Computed values

* bare (110) face of GaAs, surface Ga atom (bonded to 3 As, and to N of the adsorbate; 0.2 Å below the adsorbate-free surface's top heavy atom) beside intact adsorbed SiH(NMe2)3, adsorbed at an areal density of 0.74/nm²: HSE06 ΔSCF on r²SCAN+rVV10 geometries (remark: its lab check passed, but had no case like this) Ga 2p3/2 BE shift from the substrate signal 0.09 eV
* bare β-Ga2O3(010), surface Ga atom (bonded to 4 O; 0.3 Å below the adsorbate-free surface's top heavy atom) beside intact adsorbed hexafluoroacetylacetone (enol), coverage 0.73 per nm²: PBEsol ΔSCF on r²SCAN+rVV10 geometries (remark: its lab check passed, but had no case like this; the surface is metastable, as it has a lower form; at best metastable, as a reacted form is lower; a bond of the surface opens) Ga 2p3/2 BE shift from the substrate signal 0.44 eV
* bare (10-10) face of GaN, surface Ga atom (bonded to 3 N, and to F of the adsorbate; 0.2 Å below the adsorbate-free surface's top heavy atom) beside reacted hexafluoroacetylacetone (enol) (split into C5HF6O2 (on Ga and N) and H (on N)), adsorbed at an areal density of 1.01/nm²: PBEsol ΔSCF on r²SCAN+rVV10 geometries (remark: its lab check passed, but had no case like this; other products may be lower) Ga 2p3/2 BE shift from the substrate signal 1.29 eV
* amorphous InGaZnO4 surface at a coverage of 6.9 OH per nm², surface Ga atom (bonded to 3 O, and to N of the adsorbate; 1.1 Å below the adsorbate-free surface's top heavy atom) beside the adsorbed product of the step O-H* + O-Hf(NMe2)3* → (O)2Hf(NMe2)2* + HNMe2 (earlier: Hf(NMe2)4 binds at O-H and loses NMe2 as HNMe2), adsorbed at an areal density of 0.86/nm²: PBEsol ΔSCF on r²SCAN+rVV10 geometries (remark: its lab check passed, but had no case like this; one small patch, and a learned potential made the glass; the surface is metastable, as it has a lower form; the product may have lower forms) Ga 2p3/2 BE shift from the substrate signal 0.40 eV